{"formula": "defect complex of an oxygen vacancy and an added nitrogen atom near the a-SiO2/a-InGaZnO4 heterointerface", "case": "at a depth of 5.6 Å in amorphous SiO2 from interface 1", "xc": "HISS", "remark": "one site in one model; the passivant doesn't stay bonded at the defect; includes a wider rearrangement of the stack; an unsure charge correction; its depth differs with its charge; the same calculation in HSE06 missed its lab check", "trap energy ET − EV for the +5/+3 transition, with respect to the a-InGaZnO4 valence band [eV]": 0.64}
{"formula": "N on O's site near the interface of amorphous Al2O3 on amorphous InGaZnO4", "case": "6.6 Å into the amorphous InGaZnO4 from interface 2, at a site bonded to 2 Ga + 1 In + 1 Zn", "xc": "hybrid DFT (HSE06)", "remark": "one site in one model; a metastable level; the glass itself may hold the carrier; includes a wider rearrangement of the stack; not converged with the cell's size; its depth differs with its charge; this method missed its lab check", "trap energy ET − EV for the +1/0 transition, with respect to the a-InGaZnO4 valence band [eV]": 1.86, "energy from the +1/0 transition level up to the amorphous InGaZnO4 CBM [eV]": 0.76, "trap energy ET − EV for the +1/0 transition, with respect to the a-Al2O3 valence band [eV]": 1.80, "energy from the +1/0 transition level up to the amorphous Al2O3 CBM [eV]": 3.64}